Q: What does DFT (r2SCAN) give for the (10-10) surface of Sr3Ca3RhPd2 (P-62m)?
A: The work function is 2.45 eV.

Task: estimate the DFT (r2SCAN) result for the (001) surface of Ra5Nb10O19 (I4/mmm).
Answer: work function 2.12 eV

Task: estimate the DFT (r2SCAN) result for the (107) facet of NiCu₂Be₂ (I4/mmm) (nonmagnetic calculation).
Answer: work function 4.89 eV

Q: What does DFT (r2SCAN) give for the (011̄5) facet of CaHf₂N₂ (R3̄m)?
A: The work function is 3.04 eV.